First-principles data

crystal; system; functional; remark; reaction energy with each species adsorbed separately [eV]
the reaction SiCl2N(CH3)2* → SiClN(CH3)2* + Cl* on Ni/Si-terminated NiSi(010) (axes b < a < c); -; RPBE//rev-vdW-DF2; not checked against measurements; -0.80
the reaction CH2C* → CHC* + H* on Ir(111) precovered with 3.9 N per nm²; 1.03 nm² cell; rev-vdW-DF2; not checked against measurements; 0.85